First-principles data

When Ni<sub>8</sub>CoFe<sub>3</sub> (space group Cmmm, orthorhombic) (biaxially strained by +1% in the (001) plane) is calculated with mBEEF, the near-Fermi-level density of states (DOS, window half-width ≈ 0.4 eV) is 0.532 states/eV per atom, the spin polarization near the Fermi level is -47.67 % and the maximum spin magnetic moment on a single atom is 3.113 Bohr magnetons. We ran rev-vdW-DF2 on MoSeTe (space group Pm, monoclinic) and found that its near-Fermi-level density of states (DOS, window half-width ≈ 0.4 eV) is 0.337 states/eV per atom. We ran AM05 on SnCoCuSe<sub>4</sub> (space group Imma, orthorhombic) (same cell size and shape as CuCoSnS<sub>4</sub>) and found that its near-Fermi-level density of states (DOS, window half-width ≈ 0.4 eV) is 0.318 states/eV per atom. We ran r2SCAN on IrCoTi<sub>8</sub> (space group P2<sub>1</sub>/m, monoclinic) and found that its near-Fermi-level density of states (DOS, window half-width ≈ 0.4 eV) is 1.179 states/eV per atom. We ran r2SCAN-L on WTi (space group P4/mmm, tetragonal) and found that its near-Fermi-level density of states (DOS, window half-width ≈ 0.4 eV) is 1.538 states/eV per atom. We ran TM on ReWMoNbSe<sub>8</sub> (space group Pmm2, orthorhombic) (biaxially strained by +1.5% in the (010) plane) and found that its near-Fermi-level density of states (DOS, window half-width ≈ 0.4 eV) is 0.414 states/eV per atom. We ran HSE06 on SnIn<sub>7</sub>Ni<sub>4</sub>Rh<sub>2</sub> (space group Pm, monoclinic) and found that its near-Fermi-level density of states (DOS, window half-width ≈ 0.4 eV) is 0.407 states/eV per atom. We ran optB88-vdW on SnCdCu<sub>2</sub>S<sub>3</sub>Se (space group Cc, monoclinic) and found that its near-Fermi-level density of states (DOS, window half-width ≈ 0.4 eV) is 0.341 states/eV per atom. We ran r2SCAN on TiNbMo14 (space group Cmmm) (+3% uniaxial strain along [001], other dimensions held) and found that its near-Fermi-level density of states (DOS, window half-width ≈ 0.4 eV) is 0.568 states/eV per atom and its uniaxial stress (tension positive) is 10.94 GPa. We ran PBEsol on Sn<sub>9</sub>Si<sub>7</sub> (space group P3m1, trigonal) (at p = 2 GPa) and found that its near-Fermi-level density of states (DOS, window half-width ≈ 0.4 eV) is 0.179 states/eV per atom. When Mo2Re2S3Te5 (space group P3m1) is calculated with PBEsol, the near-Fermi-level density of states (DOS, window half-width ≈ 0.4 eV) is 0.457 states/eV per atom and the maximum spin magnetic moment on a single atom is 0.000 Bohr magnetons. When Mg3NbIr4 (space group I4/mmm) is calculated with PBEsol, the near-Fermi-level density of states (DOS, window half-width ≈ 0.4 eV) is 0.264 states/eV per atom and the energy per atom referenced to the P4/mmm atomic arrangement is 22.33 meV atom⁻¹. We ran HSE12 on Sn<sub>2</sub>Rh (space group Cmce, orthorhombic) and found that its near-Fermi-level density of states (DOS, window half-width ≈ 0.4 eV) is 0.265 states/eV per atom. We ran r2SCAN on B6P3NSb2 (space group P3m1) and found that its near-Fermi-level density of states (DOS, window half-width ≈ 0.4 eV) is 0.102 states/eV per atom. When CoLa<sub>2</sub>O<sub>4</sub> (space group Cmce, orthorhombic) (spin-paired calculation) is calculated with TM, the near-Fermi-level density of states (DOS, window half-width ≈ 0.4 eV) is 0.335 states/eV per atom. We ran AM05 on MoWRu2Ni4Si10 (space group C2) and found that its near-Fermi-level density of states (DOS, window half-width ≈ 0.4 eV) is 0.388 states/eV per atom. We ran r2SCAN+rVV10 on MoW<sub>2</sub>NbSe<sub>8</sub> (space group P3m1, trigonal) and found that its near-Fermi-level density of states (DOS, window half-width ≈ 0.4 eV) is 0.224 states/eV per atom, its Hill shear modulus is 33.50 GPa, its modulus of elasticity (Hill average) is 82.33 GPa, its C<sub>11</sub> is 183.4 GPa, its C<sub>12</sub> is 47.56 GPa and its C<sub>13</sub> is 10.99 GPa. When Al<sub>4</sub>In<sub>2</sub>N<sub>3</sub>As<sub>3</sub> (space group P3m1, trigonal) (applied [0001]–[1-100] shear of +4.5%) is calculated with rSCAN, the near-Fermi-level density of states (DOS, window half-width ≈ 0.4 eV) is 0.071 states/eV per atom. When InRu<sub>3</sub>Ta<sub>8</sub> (space group P4/mmm, tetragonal) is calculated with LDA, the near-Fermi-level density of states (DOS, window half-width ≈ 0.4 eV) is 0.876 states/eV per atom. We ran HSE06 on Al<sub>7</sub>Cu<sub>6</sub>Co (space group P2/m, monoclinic) (biaxially strained by -1.5% in the (001) plane) (remark: doubtful: the k-mesh, or the interpolation on it, may be too coarse) and found that its near-Fermi-level density of states (DOS, window half-width ≈ 0.4 eV) is 0.180 states/eV per atom. When Ti2SiMoC4 (space group P3m1) (-3% biaxial strain in the (0001) plane, other dimensions held) is calculated with PBEsol, the near-Fermi-level density of states (DOS, window half-width ≈ 0.4 eV) is 0.356 states/eV per atom, the elastic strain energy is 31.28 meV atom⁻¹ and the avg. in-plane stress (+ = tension) is -14.51 GPa. We ran MS-B86bl on Au<sub>5</sub>Ag<sub>5</sub>Pt<sub>2</sub> (space group Pmmm, orthorhombic) ([010] axis strained by +2%, remaining dimensions unchanged) and found that its near-Fermi-level density of states (DOS, window half-width ≈ 0.4 eV) is 0.391 states/eV per atom. When BiPd<sub>12</sub>Y<sub>2</sub>As (space group I4/mmm, tetragonal) is calculated with r2SCAN, the near-Fermi-level density of states (DOS, window half-width ≈ 0.4 eV) is 0.464 states/eV per atom. We ran HSE06 on ZrTeSe (space group P-3m1, trigonal) and found that its near-Fermi-level density of states (DOS, window half-width ≈ 0.4 eV) is 0.167 states/eV per atom.